With DFT-r2SCAN, we obtain for Pa (I4/mmm) a ρ of 15.67 g/cm3, a cohesive energy of 6.37 eV atom⁻¹ and a DOS at E_F of 2.156 per eV per atom. Measurements on it find a density of 15.37 g/cm³ (body-centred tetragonal, 293 K, X-ray) and a cohesive energy of 607 kJ/mol (enthalpy of atomization at 298.15 K).